DFT results

Task: estimate the HSEsol result for the Ga2AlP3(0 1 0) surface (Cc, no. 9) (thickness t = 11.6 Å).
Answer: calculated minimum direct band gap 2.420 eV

Task: estimate the hybrid DFT (HSE06) result for the IrBi2(0 0 1) surface (C2/m, no. 12) (thickness t = 11.7 Å).
Answer: average DOS within approximately ±0.2 eV of the Fermi level 0.392 states/eV per atom